Calculated properties

At the r2SCAN+SOC level, the (101) surface of Zr5Te4 in I4/m (14.3 Å film) shows an electronic density of states near the Fermi level (within about 0.2 eV) of 0.706 states/eV per atom.
At the optPBE-vdW level, a (11-20) thin film of PdAuSnSb (approximately 8 Å thick, with In on the outermost Sn sites) shows an electronic density of states near the Fermi level (within about 0.2 eV) of 0.503 states/eV per atom.
According to r2SCAN+SOC, a GaAlSSe2(010) slab in Cc (film 17.2 angstroms in thickness) (remark: doubtful: it includes the strain energy of another functional's geometry) has a surface energy per unit area of 0.38 J m-2.
According to PBEsol+SOC, a palladium atom occupying an arsenic lattice site (6-fold site) in As2Se3 in C2/m (1-in-12 replacement) (remark: doubtful: the moment doesn't fit the electron count, so bands are partly filled on this k-mesh) has a total magnetization of the cell of 0.640 μ_B, a maximum local spin moment of 0.180 μ_B and a largest magnitude of the atomic orbital moment μ_L of 0.012 μ_B.